{"formula": "clean TiN(100) vs. a-SiO2 with 4.1 OH/nm²", "case": "initial uptake of (benzene)(1,3-cyclohexadiene)ruthenium after the inhibitor acetylacetone (enol) (100 Pa; a layer with a one-molecule gap in each cell wherever it stays), precursor pressure of 10 Pa", "xc": "transition-state theory on r²SCAN+rVV10 (no better than guessing on published processes)", "remark": "this method missed its lab check on sticking probabilities; first steps on ideal surfaces, not a film's selectivity; one patch of a glass that a learned potential made; the limits are for a further step that takes 1 s or no time; the slab has a lower form; this approach missed its lab check on selectivity; uptake on SiO2 may be too low; uptake on TiN(100) is rough", "lower bound on log₁₀(r_TiN(100)/r_SiO2) at 150 °C": -19.2, "lower bound on log₁₀(r_TiN(100)/r_SiO2) at 250 °C": -17.7, "lower bound on log₁₀(r_TiN(100)/r_SiO2) at 350 °C": -16.7, "upper limit of the common logarithm of the ratio of the uptake rate on the (100) surface of TiN to that on SiO2 at 150 °C": -11.3, "upper limit of the common logarithm of the ratio of the uptake rate on the (100) surface of TiN to that on SiO2 at 250 °C": -6.4, "upper limit of the common logarithm of the ratio of the uptake rate on the (100) surface of TiN to that on SiO2 at 350 °C": -3.1}